First-principles data

Calculations on TaLaMg2O6 [R-3] (+2% [11-20] uniaxial strain) with N12 (remark: doubtful) yield a conduction-band effective mass of 2.95 m_e.

With r²SCAN, we obtain for NbMo2Ge2Si4 [Fmm2] a density of states within about 0.2 eV of the Fermi energy of 0.303 states/eV per atom, a Hill-averaged shear modulus G_H of 153.4 GPa, an E_Hill of 362.6 GPa, a ν_VRH of 0.182, a longitudinal wave velocity of the polycrystalline aggregate of 7.518 km/s and a transverse wave speed c_T in a polycrystalline solid of 4.686 km/s.

With PET-MAD-S 1.6 (machine-learned potential), we obtain for AgYSe2 [C2/m] (biaxial ε_∥ = +3%, (100) plane) an atomic volume of 27 Å³/atom.

Calculations on Cu2LuGeP [I4mm] with PET-OMat-S (machine-learned potential) yield a lowest q = 0 optical phonon frequency ν_opt (minus sign if imaginary) of -41.53 1/cm.

With AM05, we obtain for HgCd4O5 [C2/m] an atomic volume of 13 Å³/atom.

With GGA-PBEsol, we obtain for BaS [Pm-3m] (at 6 GPa) a conduction-band effective mass of 0.29 m_e.

With GGA-PBEsol, we obtain for Zn2SnSiO6 [R3] a lowest q = 0 optical phonon frequency ν_opt (minus sign if imaginary) of 109.9 1/cm, a direction-averaged optical dielectric constant of 4.512, a n_avg (long-wavelength limit, mean over directions) of 2.124 and a signed birefringence (n_ε − n_ω) of -0.032.

With GGA-PBEsol, we obtain for ZnCo3Y4 [Pmm2] a cell parameter a of 3.964 Å, a b of 3.968 Å, a unit-cell edge length c of 10.26 Å, a calculated density of 6.152 g/cm³, an average nearest-neighbor distance of 2.593 Å and a minimum distance from Y to its nearest neighbors of 2.767 Å.